Computed values

Formula & Symmetry & Functional & Remark & Net magnetic moment [μB/atom] \\
\hline
LaTa$_{8}$N & P4/nmm, tetragonal & r2SCAN & - & 0.00 \\
AgSn$_{3}$Te$_{4}$ & Pm$\bar{3}$m, cubic & r2SCAN+rVV10 & - & 0.00 \\
Zr2TaAlB8 & P6/mmm & r2SCAN & - & 0.00 \\
Be12C3N4 & R3 & r2SCAN & - & 0.00 \\
W$_{9}$Ir$_{9}$B$_{2}$ & Pmm2, orthorhombic & PBE & - & 0.00 \\
LiHfPtIn & F$\bar{4}$3m, cubic & rev-vdW-DF2 & - & 0.00 \\
Li$_{2}$AcSi$_{2}$ & I4/mmm, tetragonal & r2SCAN & - & 0.00 \\
NaBiHgF$_{6}$ & P3, trigonal & r2SCAN & - & 0.00 \\
Mn$_{6}$PtSn$_{6}$ & Amm2, orthorhombic & r2SCAN+rVV10 & - & 0.56 \\
Dy$_{4}$MoAl$_{7}$ & F$\bar{4}$3m, cubic & r2SCAN & 4f moments left out & 0.00 \\
Li$_{11}$Si$_{2}$B$_{3}$ & Cmmm, orthorhombic & PBE & - & 0.00 \\
CsNa$_{3}$O$_{2}$ & R$\bar{3}$m, rhombohedral & rev-vdW-DF2 & - & 0.00 \\